Simulation summary

With r2SCAN+rVV10, we obtain for rhombohedral CdZnTeSe in R3m, No. 160 a mean Bader charge (Cd) of 0.62 e, a mean Bader charge (Zn) of 0.80 e, a mean Bader charge (Te) of -0.60 e and a mean Bader charge (Se) of -0.82 e. Calculations on Cu6CoGeS8 in F-43m with r²SCAN yield a mean Bader charge (Cu) of 0.62 e, a mean Bader charge (Co) of 0.87 e, a mean Bader charge (Ge) of 1.37 e and a mean Bader charge (S) of -0.74 e. With r²SCAN, we obtain for monoclinic calcium tellurate (CaTeO₄) in P2₁/c, No. 14 a mean Bader charge (Ca) of 1.64 e, a mean Bader charge (Te) of 3.43 e and a mean Bader charge (O) of -1.27 e. With r²SCAN, we obtain for rhombohedral NbV₂W₂ in R3̄m, No. 166 a mean Bader charge (Nb) of 0.46 e, a mean Bader charge (V) of 0.65 e and a mean Bader charge (W) of -0.88 e.